Calculations on the (110) face of RuB (ruthenium monoboride) in #109 (6.0 Å thick film) with PBEsol yield a γ_surf of 3.05 J m⁻².

Calculations on RuCo2Ni2RhAl6 in Pmm2 with TM yield a density of states within about 0.4 eV of the Fermi energy of 0.355 states/eV per atom, a spin polarization near the Fermi level of 8.39 % and a largest local magnetic moment (spin contribution) of 0.746 μ_B.